| compound | case | method | remark | most stable defect charge state at the valence-band edge of 4H-SiC [e] | lowest-formation-energy charge state at the 4H-SiC conduction band minimum [e] |
|---|---|---|---|---|---|
| C₃≡Si• defect near the nitrided SiO2/4H-SiC interface on the (0001) and (000-1) faces | 0.7 Å into the 4H-SiC from interface 1, the Si face, (0001), of 4H-SiC against nitrided SiO2 | HISS | one site in one model; shallow levels aren't counted | 1 | -1 |